Relaxed structures from a DFT study of the recoil ejection of O from the surface of hydroxylated monoclinic HfO2(001), with 7.6 bridging OH per nm²

They can include metastable forms, forms that only their symmetry keeps from distorting, and reference structures, such as a clean host or a free molecule. Many lattices were held, and may come from another functional. Learned potentials proposed many of the starting structures, and made any amorphous part.

A slab (16 H, 32 Hf and 72 O atoms), relaxed in PBEsol with the first 36 atoms held:
120
Lattice="10.179 0 0 0 10.3684 0 0 0 25.5" pbc="T T F"
H 3.292 1.962 2
H 8.381 1.962 2.001
H 3.289 7.146 2
H 8.379 7.145 2
O 3.831 1.323 2.473
O 8.92 1.323 2.473
O 3.829 6.508 2.472
O 8.919 6.507 2.472
H 0.565 0.193 2.641
H 5.654 0.192 2.641
H 0.564 5.377 2.64
H 5.653 5.374 2.643
O 4.339 3.886 2.775
O 9.429 3.885 2.775
O 4.34 9.069 2.774
O 9.429 9.069 2.774
O 1.188 0.791 3.1
O 6.277 0.791 3.099
O 1.187 5.975 3.099
O 6.276 5.973 3.1
Hf 2.993 4.966 3.691
Hf 8.083 4.966 3.691
Hf 2.994 10.15 3.691
Hf 8.083 10.15 3.691
Hf 5.069 2.405 3.925
Hf 10.159 2.406 3.925
Hf 5.069 7.59 3.924
Hf 10.158 7.59 3.924
O 1.733 3.438 4.218
O 6.823 3.437 4.218
O 1.733 8.621 4.218
O 6.823 8.621 4.218
O 3.591 1.225 5.029
O 8.681 1.225 5.029
O 3.591 6.409 5.028
O 8.681 6.409 5.028
O 4.029 3.893 5.292
O 9.119 3.893 5.293
O 4.03 9.077 5.292
O 9.119 9.077 5.292
O 0.806 1.66 5.826
O 5.895 1.66 5.825
O 0.806 6.844 5.825
O 5.895 6.844 5.825
Hf 2.462 2.781 6.179
Hf 7.551 2.781 6.178
Hf 2.462 7.965 6.178
Hf 7.551 7.965 6.178
Hf 4.693 0.224 6.633
Hf 9.783 0.224 6.633
Hf 4.694 5.409 6.633
Hf 9.783 5.409 6.633
O 1.297 4.276 6.904
O 6.387 4.276 6.904
O 1.297 9.46 6.904
O 6.387 9.46 6.904
O 3.127 1.33 7.571
O 8.216 1.33 7.571
O 3.127 6.514 7.571
O 8.216 6.514 7.571
O 3.611 3.835 7.831
O 8.7 3.835 7.831
O 3.611 9.019 7.831
O 8.7 9.019 7.831
O 0.347 0.889 8.504
O 5.436 0.888 8.504
O 0.347 6.073 8.504
O 5.437 6.073 8.504
Hf 2.046 4.942 8.769
Hf 7.135 4.942 8.769
Hf 2.046 10.126 8.769
Hf 7.135 10.126 8.769
Hf 4.27 2.39 9.227
Hf 9.36 2.39 9.227
Hf 4.27 7.575 9.227
Hf 9.36 7.575 9.227
O 0.854 3.487 9.557
O 5.944 3.488 9.557
O 0.854 8.672 9.557
O 5.943 8.672 9.557
O 2.698 1.276 10.117
O 7.788 1.276 10.117
O 2.699 6.46 10.117
O 7.788 6.46 10.117
O 3.153 3.948 10.37
O 8.242 3.948 10.37
O 3.153 9.132 10.37
O 8.242 9.132 10.37
O 4.972 1.769 11.215
O 10.062 1.769 11.215
O 4.972 6.953 11.215
O 10.061 6.953 11.215
Hf 1.652 2.768 11.467
Hf 6.742 2.768 11.467
Hf 1.652 7.953 11.467
Hf 6.742 7.953 11.467
Hf 3.723 0.214 11.719
Hf 8.813 0.214 11.719
Hf 3.723 5.398 11.719
Hf 8.813 5.399 11.719
O 0.472 4.424 12.238
O 5.562 4.424 12.238
O 0.472 9.608 12.238
O 5.562 9.608 12.238
O 2.355 1.282 12.64
O 7.445 1.282 12.64
H 1.118 5.076 12.645
H 6.207 5.076 12.645
O 2.355 6.466 12.64
O 7.445 6.466 12.64
H 1.118 10.26 12.645
H 6.207 10.26 12.645
O 2.903 3.84 12.896
O 7.993 3.84 12.896
O 2.903 9.024 12.896
O 7.993 9.024 12.896
H 3.404 3.175 13.402
H 8.493 3.175 13.402
H 3.404 8.36 13.402
H 8.493 8.36 13.402

A slab (16 H, 32 Hf and 72 O atoms), relaxed in RPBE with the first 36 atoms held:
120
Lattice="10.179 0 0 0 10.3684 0 0 0 25.5" pbc="T T F"
H 3.292 1.962 2
H 8.381 1.962 2.001
H 3.289 7.146 2
H 8.379 7.145 2
O 3.831 1.323 2.473
O 8.92 1.323 2.473
O 3.829 6.508 2.472
O 8.919 6.507 2.472
H 0.565 0.193 2.641
H 5.654 0.192 2.641
H 0.564 5.377 2.64
H 5.653 5.374 2.643
O 4.339 3.886 2.775
O 9.429 3.885 2.775
O 4.34 9.069 2.774
O 9.429 9.069 2.774
O 1.188 0.791 3.1
O 6.277 0.791 3.099
O 1.187 5.975 3.099
O 6.276 5.973 3.1
Hf 2.993 4.966 3.691
Hf 8.083 4.966 3.691
Hf 2.994 10.15 3.691
Hf 8.083 10.15 3.691
Hf 5.069 2.405 3.925
Hf 10.159 2.406 3.925
Hf 5.069 7.59 3.924
Hf 10.158 7.59 3.924
O 1.733 3.438 4.218
O 6.823 3.437 4.218
O 1.733 8.621 4.218
O 6.823 8.621 4.218
O 3.591 1.225 5.029
O 8.681 1.225 5.029
O 3.591 6.409 5.028
O 8.681 6.409 5.028
O 4.031 3.892 5.364
O 9.12 3.892 5.364
O 4.031 9.076 5.364
O 9.12 9.076 5.364
O 0.829 1.622 5.857
O 5.919 1.622 5.857
O 0.83 6.806 5.857
O 5.919 6.807 5.857
Hf 2.464 2.764 6.253
Hf 7.554 2.764 6.253
Hf 2.464 7.949 6.252
Hf 7.553 7.949 6.252
Hf 4.712 0.223 6.72
Hf 9.801 0.223 6.72
Hf 4.712 5.407 6.72
Hf 9.802 5.407 6.72
O 6.384 4.227 7.05
O 1.295 9.412 7.05
O 6.384 9.412 7.05
O 1.295 4.227 7.05
O 3.144 1.331 7.658
O 8.233 1.331 7.658
O 3.144 6.515 7.657
O 8.233 6.515 7.657
O 3.642 3.85 8.007
O 8.732 3.85 8.007
O 3.642 9.034 8.007
O 8.732 9.034 8.007
O 0.404 0.95 8.603
O 5.494 0.951 8.603
O 0.404 6.135 8.602
O 5.494 6.135 8.602
Hf 2.069 4.949 8.94
Hf 7.158 4.949 8.94
Hf 2.069 10.133 8.941
Hf 7.158 10.133 8.94
Hf 4.314 2.404 9.407
Hf 9.404 2.404 9.407
Hf 4.314 7.588 9.407
Hf 9.404 7.588 9.407
O 0.853 3.562 9.809
O 5.942 3.562 9.809
O 0.853 8.746 9.809
O 5.942 8.746 9.809
O 2.742 1.273 10.305
O 7.831 1.273 10.305
O 2.742 6.457 10.304
O 7.831 6.457 10.305
O 3.19 3.934 10.629
O 8.279 3.934 10.629
O 3.19 9.118 10.629
O 8.279 9.118 10.629
O 5.051 1.722 11.418
O 10.141 1.722 11.418
O 5.051 6.906 11.418
O 10.141 6.906 11.418
Hf 1.698 2.77 11.739
Hf 6.788 2.77 11.739
Hf 1.698 7.955 11.739
Hf 6.788 7.955 11.739
Hf 3.774 0.211 11.982
Hf 8.864 0.211 11.982
Hf 3.775 5.395 11.982
Hf 8.864 5.395 11.982
O 0.482 4.365 12.609
O 5.571 4.364 12.609
O 0.482 9.548 12.609
O 5.571 9.549 12.609
O 2.452 1.327 12.916
O 7.542 1.327 12.916
O 2.453 6.511 12.916
O 7.542 6.511 12.916
H 1.103 4.914 13.138
H 6.192 4.914 13.138
H 1.103 10.098 13.138
H 6.192 10.098 13.138
O 2.925 3.885 13.248
O 8.015 3.885 13.248
O 2.925 9.069 13.248
O 8.015 9.069 13.248
H 3.45 3.237 13.741
H 8.54 3.236 13.741
H 3.451 8.421 13.741
H 8.54 8.421 13.741
